Calculated properties

Sr4OCl6 [P63mc, #186]
functional: r2SCAN+rVV10
bulk modulus B_0: 42 GPa

LiCl2F8 [C2/c, #15]
functional: r2SCAN+rVV10
d_NN(Cl–F): 1.68 Å
d_NN(Li–F): 1.97 Å

Ba2CdAsP [Cmc21, #36]
functional: r2SCAN+rVV10
average QTAIM charge of Ba: 1.31 e
average QTAIM charge of Cd: 0.34 e
average QTAIM charge of As: -1.49 e
average QTAIM charge of P: -1.46 e

yttrium silver oxide YAgO [P4/nmm, #129]
functional: r²SCAN
d_NN(Y–O): 2.22 Å
NN Ag–Ag separation: 2.87 Å

silver indium iodide AgInI4 [I-4, #82]
functional: r2SCAN+rVV10
average QTAIM atomic volume of Ag: 25.3 Å^3
average QTAIM atomic volume of In: 21.8 Å^3
average QTAIM atomic volume of I: 48.2 Å^3

A15 Nb3Ga [Pm-3n, #223]
functional: r²SCAN
average QTAIM charge of Nb: 0.30 e
average QTAIM charge of Ga: -0.89 e

L10 MnGa
functional: r²SCAN
bulk modulus B_0: 101 GPa

BaCu2As2 [P4/mmm]
functional: r²SCAN
interband contribution to ε_2 at 3 eV: 8.5
interband contribution to ε_2 at 5 eV: 8.3

thallium aluminum fluoride TlAlF4 [I4/mcm, #140]
functional: r²SCAN
conduction-band density-of-states effective mass: 1.3 mₑ
electron effective density of states (Nc) at room temperature: 3.7e+19 cm⁻³
CB1–CB2 separation: 0.00 eV
hole mass: 1.6 mₑ
hole density-of-states effective mass: 4.0 mₑ
effective density of states in the valence band at room temperature: 2e+20 cm⁻³

HgIn2Te2 [P21/m]
functional: r2SCAN+rVV10
R(450 nm): 52 %
R(550 nm): 50 %
R(633 nm): 44 %
R(650 nm): 43 %

protactinium plutonium fluoride PaPu2F12 [C2/m, #12]
functional: r2SCAN+U
theoretical E_g^SOC: 0.00 eV

GeSb3Te6 [P21/m, #11]
functional: r2SCAN+rVV10
d_NN(Ge–Te): 2.72 Å
d_NN(Sb–Te): 2.85 Å

SrGeO3 [P21/c]
functional: r²SCAN
average electron effective mass: 0.43 mₑ

ZnNi2O4 [I41/amd]
functional: r2SCAN+U shifted to the HSE06 gap
refractive index perpendicular to the c axis at 589 nm: 3.22
refractive index n_c at 589 nm: 3.93

thallium iron bromide TlFeBr4 [Pnna, #52]
functional: r2SCAN+U+rVV10
elastic stiffness constant C11: 29.7 GPa
elastic stiffness constant C12: 13.6 GPa
elastic stiffness constant C13: 10.9 GPa
elastic stiffness constant C22: 20.7 GPa
elastic stiffness constant C23: 7.9 GPa
elastic stiffness constant C33: 26.7 GPa

K2TcI2Cl4 [C2/m, #12]
functional: r2SCAN+rVV10
mean Tc spin moment together with the spin it induces in its surroundings: 3 μ_B